Computed values

| formula | method | remark | result |
|---|---|---|---|
| single Al adatom at an Ag-substituted A-type step of Al(111), with every second edge atom replaced by Ag | transition-state theory on PBEsol with r2SCAN+rVV10's prefactor | the same calculation in r2SCAN+rVV10 missed its lab check on barriers; the adatom is metastable, as it's lower once it enters or rearranges the surface; the added element's arrangement is assumed; the prefactor is assumed, and may be tenfold off | per-path rate constant for interlayer exchange down the step at 25 °C 8.1e+07 s⁻¹; per-path rate constant for interlayer exchange down the step at 100 °C 6.6e+08 s⁻¹; per-path rate constant for interlayer exchange down the step at 250 °C 7.3e+09 s⁻¹; per-path rate constant for interlayer exchange down the step at 400 °C 2.8e+10 s⁻¹ |
| one adsorbed iridium atom at a step with a triangular microfacet (B type) on the (0001) surface of hafnium | transition-state theory on PBEsol | the same calculation in r2SCAN+rVV10 missed its lab check on barriers; the adatom is metastable, as it's lower once it enters or rearranges the surface; the prefactor is assumed, and may be tenfold off | per-path rate constant for interlayer exchange down the step at 25 °C 2600 s⁻¹; per-path rate constant for interlayer exchange down the step at 100 °C 170000 s⁻¹; per-path rate constant for interlayer exchange down the step at 250 °C 1.9e+07 s⁻¹; per-path rate constant for interlayer exchange down the step at 400 °C 2.6e+08 s⁻¹ |
| a single Cr adatom at a B step (with a triangular microfacet) of Pt(111) | transition-state theory on RPBE with PBEsol's prefactor | the same calculation in r2SCAN+rVV10 missed its lab check on barriers; the prefactor is assumed, and may be tenfold off | per-path rate constant for interlayer exchange down the step at 25 °C 1e+06 s⁻¹; per-path rate constant for interlayer exchange down the step at 100 °C 2e+07 s⁻¹; per-path rate constant for interlayer exchange down the step at 250 °C 6e+08 s⁻¹; per-path rate constant for interlayer exchange down the step at 400 °C 3.9e+09 s⁻¹ |
| lone Sb adatom at a square-microfaceted A step on Zn(0001) | transition-state theory on r2SCAN+rVV10 | this method missed its lab check on barriers; only a scale, as the barrier is under 3 kT | per-path rate constant for interlayer exchange down the step at 100 °C 1.4e+11 s⁻¹; per-path rate constant for interlayer exchange down the step at 250 °C 3.1e+11 s⁻¹; per-path rate constant for interlayer exchange down the step at 400 °C 4.8e+11 s⁻¹ |
| one adsorbed hafnium atom at a step with a triangular microfacet (B type) on the (111) surface of silver | transition-state theory on RPBE with r2SCAN+rVV10's prefactor | the same calculation in r2SCAN+rVV10 missed its lab check on barriers; the adatom is metastable, as it's lower once it enters or rearranges the surface; the prefactor is assumed, and may be tenfold off; only a scale, as the barrier is under 3 kT | per-path rate constant for interlayer exchange down the step at 25 °C 2.8e+11 s⁻¹; per-path rate constant for interlayer exchange down the step at 100 °C 3.9e+11 s⁻¹; per-path rate constant for interlayer exchange down the step at 250 °C 5.6e+11 s⁻¹; per-path rate constant for interlayer exchange down the step at 400 °C 6.9e+11 s⁻¹ |
| one adsorbed niobium atom at a step with a triangular microfacet (B type) on the (0001) surface of titanium | transition-state theory on PBEsol | the same calculation in r2SCAN+rVV10 missed its lab check on barriers; the adatom is metastable, as it's lower once it enters or rearranges the surface; the prefactor is assumed, and may be tenfold off; only a scale, as the barrier is under 3 kT | per-path rate constant for interlayer exchange down the step at 400 °C 2.4e+11 s⁻¹ |
| lone Ta adatom at a square-microfaceted A step on Os(0001) | transition-state theory on RPBE with r2SCAN+rVV10's prefactor | the same calculation in r2SCAN+rVV10 missed its lab check on barriers; the prefactor is assumed, and may be tenfold off | per-path rate constant for interlayer exchange down the step at 25 °C 0.0088 s⁻¹; per-path rate constant for interlayer exchange down the step at 100 °C 7.0 s⁻¹; per-path rate constant for interlayer exchange down the step at 250 °C 14000 s⁻¹; per-path rate constant for interlayer exchange down the step at 400 °C 950000 s⁻¹ |
| homoepitaxial Mo adatom at a close-packed step of Mo(110), Cu solute atoms sitting in every other site of the step edge | transition-state theory on RPBE with r2SCAN+rVV10's prefactor | the same calculation in r2SCAN+rVV10 missed its lab check on barriers; the adatom is metastable, as it's lower once it enters or rearranges the surface; the added element's arrangement is assumed; the prefactor is assumed, and may be tenfold off | per-path rate constant for interlayer exchange down the step at 25 °C 45000 s⁻¹; per-path rate constant for interlayer exchange down the step at 100 °C 1.5e+06 s⁻¹; per-path rate constant for interlayer exchange down the step at 250 °C 8.7e+07 s⁻¹; per-path rate constant for interlayer exchange down the step at 400 °C 8.2e+08 s⁻¹ |